Simulation summary

Q: What does r2SCAN on HSE06 geometries give for the complex formed by an interstitial beryllium atom and iron incorporated on the gallium sublattice in hexagonal GaN (charge +2, spin 5/2, about Cs symmetry, nucleus: Ga with 4 N at 1.93 to 1.95 Å, 3.2 Å from the atom with the most spin)?
A: The ⁶⁹Ga quadrupole coupling constant is -5.56 MHz and the net unpaired spin inside the atomic Voronoi polyhedron is 0.013 electrons.